Task: estimate the r²SCAN+D3(BJ) result for Zn substituting for Nb (site 1 of 3) in 4H-NbSe2 in P-6m2 (25% Zn).
Answer: mean density of states in a window of roughly ±0.4 eV centred on E_F 0.620 states/eV per atom

Q: What does GGA-PBEsol give for K2CdSnS4 in C2?
A: The v_t (polycrystal) is 1.742 km s⁻¹ and the Θ_D (elastic) is 191.1 K.

Q: What does r²SCAN+SOC give for the (010) face of Br5SbSr4 in C2/m (4.6 Å film) (remark: doubtful: it includes the strain energy of another functional's geometry)?
A: The γ_surf is 0.38 J/m2.

Task: estimate the GGA-PBEsol result for a Ge_Bi center in BiGa2Sb in P-4m2 (1 in 8).
Answer: substitution energy E_sub -0.03 eV

Q: What does WC give for the (110) surface of FeF2 in C2/m (12.0 Å film) (remark: not the ground state)?
A: The magnetic moment is 1.33 Bohr magnetons per atom.

Task: estimate the GGA-PBEsol result for a neutral V_Sc center in Ga5HfSc2 in I4mm (64-atom cell, from the pure elements) (remark: doubtful).
Answer: formation energy 2.40 eV

Q: What does r²SCAN give for a neutral V_Cu center in CuS2 in R-3m (24-atom cell)?
A: The mean density of states in a window of roughly ±0.4 eV centred on E_F is 0.409 states/eV per atom.

Task: estimate the r²SCAN+SOC result for a neutral Ir vacancy in TaMoIr2 in P4/mmm (32-atom cell).
Answer: mean density of states in a window of roughly ±0.4 eV centred on E_F 0.739 states/eV per atom

Task: estimate the PET-OMAD-S (machine-learned potential) result for neutral vanadium on the Ir site in AlIrV6 in Pm-3 (32-atom cell, from the pure elements).
Answer: formation energy 2.36 eV

Q: What does PET-OMat-S (machine-learned potential) give for GaLa4Zn3 in R-3m?
A: The Hill shear modulus is 20.94 GPa, the Young's modulus E in the Hill approximation is 54.42 GPa, the stiffness matrix element C11 is 81.88 GPa, the stiffness matrix element C12 is 30.84 GPa, the stiffness matrix element C13 is 22.91 GPa and the stiffness matrix element C33 is 89.45 GPa.

Task: estimate the GGA-PBEsol result for the (110) face of AuPdSc2 in P4/mmm (9.4 Å film).
Answer: work function φ 3.53 eV

Task: estimate the r²SCAN result for a neutral V_Zr center (site 1 of 2) in Hf3N7Zr4 in R3 (28-atom cell).
Answer: mean density of states in a window of roughly ±0.4 eV centred on E_F 0.237 states/eV per atom

Task: estimate the AM05 result for Al substituting for Hg (site 3 of 3) in MgCd4Hg3S8 in P3m1 (1 in 9) (remark: doubtful).
Answer: total magnetic moment per cell 0.000 μB and maximum local spin moment 0.000 μB

Task: estimate the HISS result for MoSi10Ta2W2 in Fmm2.
Answer: mean density of states in a window of roughly ±0.4 eV centred on E_F 0.166 states/eV per atom

Q: What does HISS give for NbSe6Sn2 in C2/m?
A: The mean density of states in a window of roughly ±0.4 eV centred on E_F is 0.161 states/eV per atom.

Q: What does MACE-MPA-0 (machine-learned potential) give for Hf4Ag3AuCu16 in P-43m?
A: The v_t (polycrystal) is 2.361 km s⁻¹ and the Θ_D (elastic) is 325.2 K.

Q: What does r²SCAN give for a Cd_Y center (site 1 of 2) in cubic O3Y2 in Ia-3 (1 in 16)?
A: The substitution energy E_sub is 8.54 eV.

Q: What does vdW-DF-C09 give for Cu2HfSe3 in P21/m?
A: The calculated minimum direct energy gap is 0.482 eV.

Task: estimate the GGA-PBEsol result for the (001) face of tetragonal Na3S4Sb in P-421c (10.8 Å film).
Answer: γ_surf 0.27 J/m2

Task: estimate the GGA-PBEsol result for the (001) face of BrHIn in C2/m (4.5 Å film).
Answer: γ_surf 0.09 J/m2

Q: What does r²SCAN give for a neutral Ta-on-W antisite (site 1 of 2) in a sheet of Ta2W2MoS10 (30-atom cell, from the pure elements)?
A: The formation energy is -0.75 eV.

Q: What does HSE give for Ag3GaPd4 in I4/mmm?
A: The mean density of states in a window of roughly ±0.2 eV centred on E_F is 0.211 states/eV per atom.

Task: estimate the GGA-PBEsol result for the (110) face of CaInN in P4/nmm (10.2 Å film).
Answer: γ_surf 0.50 J/m2

Task: estimate the r²SCAN result for a (110)-oriented slab of IrMnTiZn (about 8 Å thick, with Ta for the outermost Ti).
Answer: magnetic moment 0.75 Bohr magnetons per atom

Q: What does SevenNet-l3i5 (machine-learned potential) give for a neutral V_Ta center (site 1 of 2) in ordered Ta0.75Nb0.25Co3 in P-6m2 (48-atom cell, from the pure elements)?
A: The formation energy is 2.90 eV.

Task: estimate the HSE06+D3(BJ) result for 2H-MoSe2.
Answer: calculated largest gap near E_F 1.371 eV and calculated energy separation between the highest filled and lowest empty states 1.371 eV
When it is measured, the band gap is 1.1 eV (2H, bulk, indirect).

Q: What does HSE give for ordered FrNa0.5Li1.5P in Pm?
A: The volume per atom is 27.6 Å³/atom.

Q: What does PET-MAD-S 1.6 (machine-learned potential) give for Ga substituting for Si in La2Fe2GeSi in P4mm (1 in 4)?
A: The substitution energy E_sub is 0.83 eV.

Q: What does r²SCAN give for Ag2Cu3IrNi6 in Immm (remark: doubtful)?
A: The ΔH_mix relative to IrNi6Cu5 (Immm) and IrNi6Ag5 (Immm) is 55.43 meV per atom.

Task: estimate the HSE result for a Bi_Zr center in orthorhombic O3SrZr in Pnma (1 in 8).
Answer: calculated largest gap near E_F 2.051 eV and calculated energy separation between the highest filled and lowest empty states 0.000 eV

Q: What does r²SCAN+SOC give for AuCu5 in P-62m (remark: doubtful: it includes the strain energy of another functional's geometry)?
A: The E_form is -0.01 eV per atom.

Q: What does HSE give for an Au_Al center in AlPd2 in Pnma (1 in 8) (remark: doubtful: it includes the strain energy of another functional's geometry)?
A: The substitution energy E_sub is 2.70 eV.